Calculated properties

formula  space group  method  remark  energy relative to the composition-weighted average of Cu$_5$Hg$_2$Al and Cu$_5$Hg$_2$Ga in their I4/mmm forms [meV per atom]
AlCu$_{10}$GaHg$_4$  Cmmm  PET-OMAD-S (machine-learned potential)  doubtful: the cell and its end members may not have kept one structure  -0.133